{"compound": "NdOCl(001) deposited on PdS2(001)", "method": "r2SCAN+rVV10", "ideal work of separation (W_sep) [J m-2]": 0.377, "minimum atom–atom distance between film and substrate [angstrom]": 3.29, "interfacial dipole [eV]": 0.142}
{"compound": "Fm-3m VN(100) on Cmcm CrB(010)", "method": "r2SCAN+rVV10", "ideal work of separation (W_sep) [J m-2]": 5.60, "minimum atom–atom distance between film and substrate [angstrom]": 1.90, "Φ(VN) − Φ(CrB) [eV]": -0.474}